{"formula": "La3In4Ge", "sg": "I4/mcm, #140", "xc": "DFT-PBE", "formation energy [eV/atom]": -0.61}
{"formula": "TbPd2Si2", "sg": "I4/mmm, #139", "xc": "DFT-PBE", "remark": "4f moments left out", "net magnetic moment [μB/atom]": 0.00}
{"formula": "LiAgCo2O4", "sg": "P63/mmc", "xc": "r2SCAN+U", "formation energy [eV/atom]": -1.31}
{"formula": "Hg3Te2At2", "sg": "R-3m, #166", "xc": "r2SCAN+rVV10", "density [g/cm³]": 8.08, "energy above competing phases [meV/atom]": 45}